{"formula": "orthorhombic CaTi₃Bi₄", "sg": "Fmmm", "xc": "r²SCAN", "atomic volume [Å3/atom]": 24.4}
{"formula": "tetragonal ordered Ag₂Te₀.₅Se₂.₅", "sg": "I4/m", "case": "(001) surface plane", "xc": "the study of adsorption in HSE06+D4 (starting from r²SCAN+rVV10's structures)", "CO adsorption energy (HSE06+D4) [eV]": -0.27}
{"formula": "monoclinic Cu₂CdGeTe₃S", "sg": "Cm", "xc": "r²SCAN", "atomic volume [Å3/atom]": 26.2}
{"formula": "monetite (dibasic calcium phosphate)", "sg": "P1", "xc": "r²SCAN", "ρ_calc [g/cc]": 2.92, "energy above the lowest-energy combination of other phases [meV/atom]": -7, "cohesive energy of the solid [eV atom⁻¹]": 5.33, "experimental value": "CaHPO4 (monetite, triclinic, P-1): density = 2.89 g/cm³ (single crystal, 298 K, calculated from X-ray cell)"}
{"formula": "monoclinic LaVO₄ (lanthanum orthovanadate)", "sg": "P2₁/c", "case": "(001) surface plane", "xc": "band alignment in G0W0 (on r²SCAN's bands)", "G₀W₀ ionization energy (IE) of the lowest-energy facet [eV]": 8.78, "G0W0 electron affinity of the most stable surface [eV]": 3.06}
{"formula": "Nb3Mo2Ru", "sg": "P4/mmm", "case": "(203) surface", "xc": "r²SCAN", "surface energy σ [J/m²]": 2.95}
{"formula": "triclinic AgC₂S₂O₆F₆ (silver(II) trifluoromethanesulfonate)", "sg": "P1̄", "xc": "r²SCAN+rVV10", "total magnetic moment per atom [μB/atom]": 0.00}
{"formula": "monoclinic Ga₃SiCN₃", "sg": "Pm", "case": "vanadium atom occupying a gallium lattice site", "xc": "the study of a defect (r²SCAN, against HSE06's band edges)", "defect formation energy at mid-gap under the most favorable growth conditions [eV]": 1.41}